Computed values

## Zr3In, (0001)-oriented slab, t ≈ 10 Å, outermost In atoms replaced with Pb
LDA results
electronic DOS in a window of about ±0.2 eV centered on the Fermi energy: 1.260 states/eV per atom

## Hf2Zr3C2N3 (I4/mmm)
HSE results
electronic DOS in a window of about ±0.2 eV centered on the Fermi energy: 0.205 states/eV per atom

## Nb2WMo4 (Fmm2)
r²SCAN results
electronic DOS in a window of about ±0.2 eV centered on the Fermi energy: 0.520 states/eV per atom

## Ag2CuAl2(010) surface (Imm2), 3.8 Å thick
SCAN+rVV10 results
remark: doubtful
electronic DOS in a window of about ±0.2 eV centered on the Fermi energy: 0.343 states/eV per atom

## ScRu2Bi (Fm-3m)
mBEEF results
electronic DOS in a window of about ±0.2 eV centered on the Fermi energy: 0.079 states/eV per atom

## Nb2Co2In(100) surface (P4/mbm), 7.0 Å thick
GGA-PBEsol results
electronic DOS in a window of about ±0.2 eV centered on the Fermi energy: 0.979 states/eV per atom

## NbRu3(100) surface (I4/mmm), 5.8 Å thick
HSE03 results
electronic DOS in a window of about ±0.2 eV centered on the Fermi energy: 1.029 states/eV per atom

## Y3Cu4Zn2(010) surface (C2/m), 4.3 Å thick
r²SCAN results
electronic DOS in a window of about ±0.2 eV centered on the Fermi energy: 0.706 states/eV per atom